With r2SCAN, we obtain for CsHgCl3 [Pm-3m, cubic] (in the CsPbCl3 lattice) a mean distance to the nearest neighbour of 3.072 Å and a mean distance from the Hg site to its 6 nearest neighbours of 2.837 Å.